Computed values

| compound | space group | case | method | remark | result |
|---|---|---|---|---|---|
| alpha-gallium nitride | - | vacancy-sulfur pair (V_Ga–S_N), net spin moment: 3 μB for charge +1, 2 μB for charge 0, metastable defect configuration for charge 0 | HISS | the spin is unsure; from an extrapolated curve; such barriers missed their lab check, and real ones can be far lower | height of the crossing point above the initial-state minimum in the configuration coordinate diagram, electron capture at q = +1 1.00 eV |
| rutile titanium dioxide | No. 136 | ruthenium-for-titanium substitution (Ru_Ti), total magnetization (μB): 2 for q = +2, 3 for q = +1 | HISS | a lower electronic state was found; depends on the cell's size; the host also self-traps holes; such barriers missed their lab check, and real ones can be far lower | Eb,p (classical, CC diagram, q = +1 before capture) 0.04 eV; non-radiative hole-capture barrier by Marcus theory, starting from charge state +1 0.05 eV |
| ordered Hf₀.₅Zr₀.₅O₂ | No. 7 | sulfur-for-oxygen substitution (S_O), O site, 2 Hf + 2 Zr neighbours at a mean 2.19 Å, net moment 0 μB at charge +4 and 1 μB at charge +3, metastable form at charge +3 | r2SCAN meta-GGA | it has rearranged away from the named sites; one charge is never the lowest (negative U); the carrier changes its orbital on the way; one vibration describes it poorly; the host also self-traps holes; such barriers missed their lab check, and real ones can be far lower | Eb,p (classical, CC diagram, q = +3 before capture) 0.04 eV; non-radiative hole-capture barrier by Marcus theory, starting from charge state +3 0.01 eV |
| bixbyite indium oxide | No. 206 | rhodium-for-indium substitution (Rh_In), In site type: 6 × O at mean 2.18 Å, spin polarization 2 μB at q = +2 and 1 μB at q = +1 | HISS | the carrier changes its orbital on the way; the host also self-traps holes; from an extrapolated curve; such barriers missed their lab check, and real ones can be far lower | Eb,p (classical, CC diagram, q = +1 before capture) 0.02 eV |
| monoclinic hafnium oxide | No. 14 | lutetium-indium pair (Lu_Hf–In_Hf), net spin moment: 1 μB for charge -1, 0 μB for charge -2, metastable defect configuration for charge -1 | HISS | one charge is never the lowest (negative U); the pair isn't bound at some charges; the host also self-traps holes; from an extrapolated curve; such barriers missed their lab check, and real ones can be far lower | Eb,p (classical, CC diagram, q = -2 before capture) 0.00 eV; non-radiative hole-capture barrier by Marcus theory, starting from charge state -2 0.01 eV |
| alpha-Al2O3 | R-3c | Bi on Al's site, net spin 0 μB at charge 0 and 1 μB at charge -1 | DD-r2SCAN | from an extrapolated curve; such barriers missed their lab check, and real ones can be far lower | height of the crossing point above the initial-state minimum in the configuration coordinate diagram, electron capture at q = 0 0.02 eV |
| 4H-SiC | P63mc | Mg on Si's site next to interstitial H, on the quasi-cubic site of Si, net spin 1 μB at charge 0 and 0 μB at charge -1 | HISS | from an extrapolated curve; such barriers missed their lab check, and real ones can be far lower | Eb,p (classical, CC diagram, q = -1 before capture) 0.17 eV |
| diamond cubic Si | Fd-3m | Se on Si's site next to Te on Si's site, net spin 1 μB at charge +1 and 0 μB at charge 0 | r2SCAN meta-GGA | depends on the cell's size; such barriers missed their lab check, and real ones can be far lower | height of the crossing point above the initial-state minimum in the configuration coordinate diagram, electron capture at q = +1 0.13 eV; Marcus electron-capture barrier, q = +1 0.09 eV |
| monoclinic gallium oxide | - | vacancy-fluorine pair (V_Ga–F_O), Ga site with 4 O neighbours at a mean 1.84 Å and O site with 3 Ga neighbours at a mean 1.91 Å, magnetic moment 1 μ_B at q = -1 and 0 μ_B at q = -2, metastable configuration at q = -1 | HISS | such barriers missed their lab check, and real ones can be far lower | height of the crossing point above the initial-state minimum in the configuration coordinate diagram, electron capture at q = -1 0.48 eV; Marcus electron-capture barrier, q = -1 0.51 eV |
| monoclinic zirconia | No. 14 | arsenic-for-oxygen substitution (As_O), O site type: 3 × Zr at mean 2.09 Å, spin polarization 1 μB at q = +2 and 0 μB at q = +1 | HISS | it has rearranged away from the named sites; one charge is never the lowest (negative U); such barriers missed their lab check, and real ones can be far lower | height of the crossing point above the initial-state minimum in the configuration coordinate diagram, electron capture at q = +2 2.09 eV; Marcus electron-capture barrier, q = +2 0.75 eV |